## NbWC2 (space group P-6m2, no. 187)
r2SCAN results
remark: doubtful
total DOS at the Fermi energy: 0.369 states/eV per atom
Fermi-surface average of vF: 7.016 10⁵ m/s

## ErNbC2 (space group R-3m)
r2SCAN results
total DOS at the Fermi energy: 1.479 states/eV per atom
Fermi-surface average of vF: 1.011 10⁵ m/s
spin polarization near the Fermi level: -90.27 %
maximum local spin moment: 2.944 μ_B